DFT results

trigonal Ge2SbScSe5 [P3m1, trigonal] was studied in vdW-DF-C09, where its hole effective mass mh* harmonically averaged over directions equals 0.406 mₑ.